Calculations on a neutral Al vacancy (next to 4 As) in orthorhombic Al$_4$PAs$_3$ [Amm2] (relative to the pure elements, supercell of 64 atoms) with DFT (r2SCAN) (remark: doubtful: it includes the strain energy of another functional's geometry) yield a ΔE$_f$ of 4.65 eV.
Calculations on a neutral Se-on-Te antisite (site 4 of 5) in Sb6SeTe8 [Cm] (30-atom cell, from the pure elements) with PBE+D3(BJ) yield a ΔE$_f$ of -0.13 eV.
Calculations on a neutral W vacancy (site 1 of 2) in WMoS3Se [P3m1] (36-atom cell, from the pure elements) with DFT (LDA) (remark: doubtful: it includes the strain energy of another functional's geometry) yield a ΔE$_f$ of 6.58 eV.
Calculations on a neutral Cl vacancy (1-fold site) in orthorhombic KSn$_2$Cl$_5$ [Fmmm] (relative to the pure elements, supercell of 32 atoms) with DFT (PBE) yield a ΔE$_f$ of 2.70 eV.
With DFT (PBEsol), we obtain for neutral Se on the S site (site 3 of 3) in monoclinic In$_4$S$_5$Se [C2] (relative to the pure elements, supercell of 40 atoms) (remark: doubtful: it includes the strain energy of another functional's geometry) a ΔE$_f$ of 0.19 eV.
Calculations on a neutral Ti vacancy in tetragonal MgTi$_2$O$_4$ [I4$_1$/amd] (relative to the pure elements, supercell of 28 atoms) with PW91 (remark: doubtful: it includes the strain energy of another functional's geometry) yield a ΔE$_f$ of 1.75 eV.
With SevenNet-0 (machine-learned potential), we obtain for a neutral B interstitial defect in cubic Ni$_3$Si [Pm$\bar{3}$m] (Si-rich environment, 32 atoms per supercell) a ΔE$_f$ of 0.48 eV.
With revPBE, we obtain for neutral C on the Si site (site 1 of 3) in 6H-SiC [P6$_3$mc] (C-rich environment, 48 atoms per supercell) (remark: doubtful: it includes the strain energy of another functional's geometry) a ΔE$_f$ of 2.71 eV.
With DFT (PBEsol), we obtain for a neutral H interstitial defect in orthorhombic Hf$_3$ZrO$_8$ [Pmm2] (relative to the pure elements, supercell of 24 atoms) a ΔE$_f$ of 2.72 eV.
Calculations on a neutral Ge vacancy in rhombohedral Y$_2$GeI$_2$ [R$\bar{3}$m] (relative to the pure elements, supercell of 35 atoms) with r2SCAN+D3(BJ) (remark: doubtful: it includes the strain energy of another functional's geometry) yield a ΔE$_f$ of 2.90 eV.
Calculations on a neutral Zr-on-Hf antisite in HfZrC2 [R-3m] (under +1% of biaxial strain in the (0001) plane ({111} on the underlying cubic axes), 32-atom cell, from the pure elements) with DFT (PBE) yield a ΔE$_f$ of 0.10 eV.
Calculations on a neutral Al vacancy (4-fold site) in monoclinic Al$_4$SnO$_8$ [C2/m] (relative to the pure elements, supercell of 39 atoms) with DFT (PBEsol) yield a ΔE$_f$ of 12.33 eV.
Calculations on a neutral O interstitial in α-Ga$_2$O$_3$ [R$\bar{3}$c] (Ga-rich environment, 40 atoms per supercell) with MACE-MPA-0 (machine-learned potential) yield a ΔE$_f$ of 6.22 eV.
Calculations on a neutral Ge vacancy in trigonal GeSi$_2$C$_2$Sn [P3m1] (relative to the pure elements, supercell of 24 atoms) with DFT (PBE) yield a ΔE$_f$ of 0.35 eV.
With AM05, we obtain for a neutral Ge vacancy (site 2 of 3) in Si4Ge3Sn [P3m1] (32-atom cell, from the pure elements) (remark: doubtful: it includes the strain energy of another functional's geometry) a ΔE$_f$ of 2.54 eV.
With DFT (r2SCAN), we obtain for a neutral Ar interstitial in FeAs2 [Pnnm] (24-atom cell, Fe-rich) (remark: doubtful: it includes the strain energy of another functional's geometry) a ΔE$_f$ of 9.33 eV.